Co1 O3 Sc1 (R3c) was studied in DFT (r2SCAN), where its calculated band gap equals 1.3 eV.